Calculated properties

* a-InGaZnO (In:Ga:Zn = 3:1:2), In atom (bonded to 6 O; 3.96 Å from the defect) at interstitial H (charge -1; as H on metal; nearest metals Zn at 1.7 Å, In at 1.9 Å, In at 2.2 Å, In at 2.8 Å and In at 3.2 Å): r²SCAN (remark: not checked against measurements; a learned potential made the glass; usually not the lowest form at this charge; without the cell's charged background, about 0.2 eV higher per unit of positive charge; with the core hole its sign may differ) initial-state In 1s binding-energy shift (relative to its element's mean in the defect-free film) -0.31 eV, initial-state In 1s binding-energy shift (relative to the same atom without the defect) -0.27 eV